First-principles data

amorphous As19Se81 by r²SCAN+rVV10 (remark: a learned potential made the glass) -> density (d) 4.334 g/cc, Young's modulus E 13.312 GPa, CN_avg 2.196, average bond distance 2.393 Å, ΔEf 0.031 eV atom⁻¹
amorphous Si25As5Se70 by r²SCAN+rVV10 (remark: a learned potential made the glass) -> average Z*(As) 1.65 e, average Z*(Se) -0.91 e, average Z*(Si) 2.23 e
amorphous Si:H (42 at.% H, 1.776 g/cc) by r²SCAN+rVV10 (remark: a learned potential made the glass) -> average Z*(H) -0.54 e, average Z*(Si) 0.39 e
amorphous Zr75Al13Si12 oxide by r²SCAN with HSE06's shift (remark: a learned potential made the glass) -> calculated Tauc bandgap Eg 5.190 eV, n at 633 nm 2.079
amorphous hafnium tantalum aluminum oxide (Ta/(Hf+Ta+Al) = 0.27, Al/(Hf+Ta+Al) = 0.17) by r²SCAN+rVV10 (remark: a learned potential made the glass) -> dielectric constant (electronic part) 4.13, total static dielectric constant 16.5
amorphous Ge–Si–S (43 at.% Ge, 21 at.% Si and 36 at.% S) by r²SCAN+rVV10 (remark: a learned potential made the glass; its conductivities tend to be high) -> Cahill minimum lattice thermal conductivity at 300 K 0.58 W/m-K, κ_min (Cahill-Pohl, high-T limit) 0.61 W/m-K, longitudinal acoustic (LA) sound velocity vLA 4.17 km/s, vT 2.44 km/s
amorphous SiLaON (28.4 at.% Si, 8 at.% La, 53.5 at.% O and 10.2 at.% N) by r²SCAN+rVV10 (remark: a learned potential made the glass; this method failed its lab check; its conductivities tend to be low) -> diffuson thermal conductivity (Allen-Feldman) at 300 K 0.732 W/m-K, thermal diffusivity coefficient at 300 K 0.386 mm²/s
amorphous Ge–As–Se (13 at.% Ge, 47 at.% As and 40 at.% Se) by r²SCAN+rVV10 (remark: a learned potential made the glass) -> average Z*(As) 0.50 e, average Z*(Ge) 2.24 e, average Z*(Se) -1.31 e